DFT results

Calculations on As substituting for N (site 4 of 4) in AlInN2 (space group Cm) (1 in 16) with revTPSS (remark: doubtful: it includes the strain energy of another functional's geometry) yield a substitution energy of 2.6 eV.
With PET-MAD-S 1.6 (machine-learned potential), we obtain for ordered In0.25Ga0.25Al0.5Sb (space group Cm) a ΘD (elastic) of 242.1 K.
Calculations on a neutral Hf-on-Zr antisite in Hf2ZrCN2 (space group P3m1) (24-atom cell, from the pure elements) with r2SCAN yield an E_f of 0.0 eV.
Calculations on a (110) film of Li (about 11 Å thick, with Cd for the outermost Li) with r2SCAN yield a workfunction of 3.9 eV.
Calculations on the (11-20) surface of CoPd (space group R-3m) (film thickness 9.4 Å) with optB86b-vdW yield a near-Fermi-level density of states (DOS, window half-width ≈ 0.2 eV) of 1.293 states/eV per atom, a spin polarization P close to the Fermi level of -77.16 % and a highest spin magnetic moment among all atomic sites of 2.005 Bohr magnetons.
With PBEsol, we obtain for CsMgBr3 (space group R-3m) an E_form of -1.8 eV atom⁻¹.
Calculations on the (110) surface of zinc-blende CuCl (film thickness 7.7 Å) with PBE yield an average nearest-neighbor distance of 2.226 Å, a slab thickness d between the centres of the outermost atoms of 6.422 Å and a minimum interatomic distance of 2.208 Å.
With RPBE, we obtain for the (110) surface of zinc-blende BSb (film thickness 7.4 Å) an EA of 4.3 eV.